First-principles data

a C dangling bond back-bonded to three Si atoms near the interface of SiO2 on the polar faces of 4H-SiC (model 3) (0.8 Å into the 4H-SiC from interface 2, the C face, (000-1), of 4H-SiC against SiO2, total charge 0, reaction: C• + H2 → C-H + H) was studied in HSE06 (remark: one path at one site in one model; this method missed its lab check), where its IS energy referenced to the separated reactants, neutral dangling bond and gas-phase H2 equals 0.24 eV, its ΔETS vs. DB⁰ + H2(g) equals 0.44 eV, its EFS − E(DB⁰) − E(H2, gas) equals 0.17 eV and its reaction energy from isolated reactants to isolated products equals 0.02 eV.